When GeH4 adsorbed on bare Pd(111) (coverage 0.95 per nm², reacted: split into GeH (on Pd) and 3 × H (on Pd), 3 Ge-H bonds opened) is calculated with r2SCAN+rVV10, the shortest Ge_ads–Pd_surf bond distance is 2.34 angstrom and the shortest H_ads–Pd_surf bond distance is 1.78 angstrom.